Calculated properties

At the HSEsol level, Cu2CaSiSe4 in I-42m shows a calculated bandgap energy of 2.32 eV. At the r²SCANh level, KRbIn2As2O in Cm shows a calculated bandgap energy of 1.71 eV. At the AM05 level, GaB4N4P in R3m shows a calculated bandgap energy of 0.00 eV. According to DFT-PBEsol, RuLaSrBaO6 in R3 (+1.5% uniaxial strain along [11-20]) (remark: not the ground state) has a calculated bandgap energy of 0.20 eV. At the r²SCAN0 level, GaTlLi2Te4 in I-4 (-1% uniaxial strain along [001]) shows a calculated bandgap energy of 2.39 eV. According to HISS, CdMgSi2P4 in I-4 (+2.4% biaxial strain in the (001) plane, other dimensions held) has a calculated bandgap energy of 2.34 eV. At the DFT-PBEsol level, GaHg2AgSe2S2 in Cm shows a calculated bandgap energy of 0.00 eV. At the DFT-HSE06 level, NiAgRu2 in P4mm shows a calculated bandgap energy of 0.00 eV.